Computed values

According to r2SCAN, ZrMoC (space group #157) has a formation energy per atom of -0.48 eV/atom.
At the PBEsol level, NaLa2AgTe4 (space group #10) shows a formation energy per atom of -1.10 eV/atom.